Calculated properties

With r2SCAN shifted to the HSE06 gap, we obtain for alpha-Li4Zn(PO4)2 a refractive index n (λ → ∞) of 1.57, an optical dielectric constant of 2.46, a refractive index at 589 nm of 1.58, a birefringence Δn at long wavelengths of 0.004, a birefringence Δn at 589 nm of 0.005 and an Abbe coefficient of 80.
Calculations on C6H8N6 (C2/c, No. 15) with r2SCAN+rVV10 shifted to the HSE06 gap yield a refractive index n (λ → ∞) of 1.78, an optical dielectric constant of 3.17, a refractive index at 589 nm of 1.83, a birefringence Δn at long wavelengths of 0.444, a birefringence Δn at 589 nm of 0.508 and an Abbe coefficient of 23.
With r2SCAN+rVV10 shifted to the HSE06 gap, we obtain for ordered Rb0.5K0.5Au2P (I-4m2, No. 119) a refractive index n (λ → ∞) of 3.42, an optical dielectric constant of 11.7, a refractive index at 589 nm of 3.92, a birefringence Δn at long wavelengths of 0.282, a birefringence Δn at 589 nm of 1.920 and an energy at which direct absorption first reaches 1 per micrometre of 0.97 eV.
Calculations on patronite VS4 (C2/c, No. 15) with r2SCAN+rVV10 shifted to the HSE06 gap yield a refractive index n (λ → ∞) of 2.54, an optical dielectric constant of 6.45, a refractive index at 589 nm of 2.72, a birefringence Δn at long wavelengths of 0.240, a birefringence Δn at 589 nm of 0.366 and an energy at which direct absorption first reaches 1 per micrometre of 2.74 eV.
Calculations on FrRb2I3 (P-3m1, No. 164) with r2SCAN+rVV10 shifted to the HSE06 gap yield a refractive index n (λ → ∞) of 1.71, an optical dielectric constant of 2.92, a refractive index at 589 nm of 1.75, a birefringence Δn at long wavelengths of 0.004, a birefringence Δn at 589 nm of 0.005 and an Abbe coefficient of 27.
Calculations on olivine MnPO4 with r2SCAN+U shifted to the HSE06 gap yield a refractive index n (λ → ∞) of 1.87, an optical dielectric constant of 3.51, a refractive index at 589 nm of 1.94, a birefringence Δn at long wavelengths of 0.120, a birefringence Δn at 589 nm of 0.146 and an Abbe coefficient of 13. Measurements on MnPO4 (Pnma) find a refractive index of 1.92 (purpurite, single crystal, at 589 nm, greatest principal value) and a size of the birefringence of 0.07 (purpurite, at 589 nm).
Calculations on CuOsF7 (Imma, No. 74) with r2SCAN shifted to the HSE06 gap yield a refractive index n (λ → ∞) of 1.62, an optical dielectric constant of 2.61, a refractive index at 589 nm of 1.66, a birefringence Δn at long wavelengths of 0.009, a birefringence Δn at 589 nm of 0.023 and an Abbe coefficient of 18.
With r2SCAN shifted to the HSE06 gap, we obtain for TmMo2O7F (P2/c) a refractive index n (λ → ∞) of 2.04, an optical dielectric constant of 4.18, a refractive index at 589 nm of 2.10, a birefringence Δn at long wavelengths of 0.023, a birefringence Δn at 589 nm of 0.031 and an Abbe coefficient of 24.
Calculations on CsFe2SnBr8 (P1) with r2SCAN+U+rVV10 shifted to the HSE06 gap yield a refractive index n (λ → ∞) of 2.04, an optical dielectric constant of 4.18, a refractive index at 589 nm of 2.24, a birefringence Δn at long wavelengths of 0.011, a birefringence Δn at 589 nm of 0.226 and an energy at which direct absorption first reaches 1 per micrometre of 1.93 eV.
Calculations on Ga2Te2S (Cc, No. 9) with r2SCAN+rVV10 shifted to the HSE06 gap yield a refractive index n (λ → ∞) of 3.04, an optical dielectric constant of 9.23, a refractive index at 589 nm of 3.33, a birefringence Δn at long wavelengths of 0.213, a birefringence Δn at 589 nm of 0.512 and an energy at which direct absorption first reaches 1 per micrometre of 1.20 eV.
Calculations on Rb2ReO2F4 (Cmc21, No. 36) with r2SCAN shifted to the HSE06 gap yield a refractive index n (λ → ∞) of 1.67, an optical dielectric constant of 2.79, a refractive index at 589 nm of 1.73, a birefringence Δn at long wavelengths of 0.239, a birefringence Δn at 589 nm of 0.345 and an energy at which direct absorption first reaches 1 per micrometre of 2.37 eV.
With r2SCAN shifted to the HSE06 gap with spin–orbit coupling, we obtain for Ga2Po5 (I4/m, No. 87) a refractive index n (λ → ∞) of 4.61, an optical dielectric constant of 21.3, a refractive index at 589 nm of 3.50, a birefringence Δn at long wavelengths of 0.935, a birefringence Δn at 589 nm of 0.707 and an energy at which direct absorption first reaches 1 per micrometre of 0.70 eV.